First-principles data

crystal	space group	case	method	result
V8C7	P4332	(100) surface	r2SCAN meta-GGA	surface formation energy 1.89 J/m^2
orthorhombic Sc2TiNi3 intermetallic	Immm	-	r2SCAN meta-GGA	density 5.71 g/cm^3; decomposition energy (negative if stable) -12 meV/atom; E_coh 4.91 eV atom⁻¹; electronic DOS g(E_F) 0.54 per eV per atom